DFT results

Task: estimate the PBEsol result for CuGePS (R3m).
Answer: lowest ω_opt(Γ) (< 0 if imaginary) 71.91 cm⁻¹

Q: What does MACE-MPA-0 (machine-learned potential) give for Ga2SbBi (I-42d) (on the lattice of Al2SbBi)?
A: The lowest ω_opt(Γ) (< 0 if imaginary) is 49.73 cm⁻¹.

Task: estimate the PET-OMAD-S (machine-learned potential) result for MgCd3S2Se2 (R-3m).
Answer: lowest ω_opt(Γ) (< 0 if imaginary) 52.31 cm⁻¹

Q: What does HISS give for LaLuV2O8 (I-4m2)?
A: The lowest ω_opt(Γ) (< 0 if imaginary) is 94.13 cm⁻¹.